Benchmark for α-Ti

### Lattice constant c
| source | value | notes |
|---|---|---|
| GGA-PBE | 4.65 Å | calculated |
| vdW-DF2 | 4.704 Å | calculated |
| BEEF-vdW | 4.648 Å | calculated |
| HSE06 | 4.632 Å | calculated |
| optB86b-vdW | 4.608 Å | calculated |
| BLYP | 4.682 Å | calculated |
| HSE06+D3 | 4.531 Å | calculated |
| vdW-DF-cx | 4.595 Å | calculated |
| RPBE | 4.696 Å | calculated |
| LDA | 4.527 Å | calculated |
| GGA-PBEsol | 4.586 Å | calculated |
| r²SCAN | 4.637 Å | calculated |
| revPBE+D3 | 4.535 Å | calculated |
| PBE0 | 4.633 Å | calculated |
| measured | 4.69 Å | hcp, 293 K, derived from rounded cell volume and c/a |
| measured | 4.685 Å | hexagonal |
| measured | 4.7 Å | hcp (A3) |

### Thermal expansion at 300 K
| source | value | notes |
|---|---|---|
| r2SCAN, quasi-harmonic to first order | 7.5 10⁻⁶/K | calculated |
| GGA-PBEsol | 7.442 10⁻⁶/K | calculated |
| r²SCAN | 7.3 10⁻⁶/K | calculated |
| PET-OMAD-S (machine-learned potential) | 3.933 10⁻⁶/K | calculated |
| measured | 8.5 10⁻⁶/K | hexagonal |
| measured | 8.6 10⁻⁶/K | α (hexagonal) |
| measured | 8.4 10⁻⁶/K | α, high purity |
| measured | 8.9 10⁻⁶/K | in-plane of sheet |

### Density
| source | value | notes |
|---|---|---|
| GGA-PBE | 4.583 g/cm³ | calculated |
| r²SCAN | 4.59 g/cm³ | calculated |
| r2SCAN+rVV10 | 4.63 g/cm³ | calculated |
| LDA | 4.954 g/cm³ | calculated |
| GGA-PBEsol | 4.761 g/cm³ | calculated |
| measured | 4.51 g/cm³ | α, hexagonal close-packed, 298 K |
| measured | 4.54 g/cm³ | α (hcp), 293 K |
| measured | 4.5 g/cm³ | 298 K |

### Electron-phonon coupling
| source | value | notes |
|---|---|---|
| GGA-PBEsol | 0.637 | calculated |
| linear response in r2SCAN | 0.56 | calculated |
| r²SCAN | 0.56 | calculated |
| measured | 0.38 | hcp |

### Lattice thermal conductivity at 300 K
| source | value | notes |
|---|---|---|
| r²SCAN | 16 W/(m K) | calculated |
| measured | 21.9 W/(m K) | thermal conductivity, hexagonal, 298 K |
| measured | 22 W/(m K) | thermal conductivity, 273 K |

### Cohesive energy
| source | value | notes |
|---|---|---|
| r²SCAN | 4.67 eV/atom | calculated |
| GGA-PBE | 5.28 eV/atom | calculated |
| r2SCAN+rVV10 | 4.9 eV/atom | calculated |
| measured | 468.92 kJ/mol, or 4.86 eV per atom | hcp |
| measured | 4.855 eV per atom | - |
| measured | 470 kJ/mol, or 4.87 eV per atom | heat of atomisation |
| measured | 112.6 kcal/mol, or 4.883 eV per atom | - |